Formula	System	Functional	Remark	Stable charge with the Fermi level at the VBM of amorphous InGa3Zn2O8 [e]
O-deficient site (V_O) with added S close to the a-Al2O3/a-InGa3Zn2O8 interface	in the amorphous Al2O3, 0.7 Å away from interface 1	HISS	one site in one model; shallow levels aren't counted; the passivant doesn't stay bonded at the defect; the defect moves or rebonds away from this site; includes a wider rearrangement of the stack; a more oxidized form may be more stable; its depth differs with its charge	6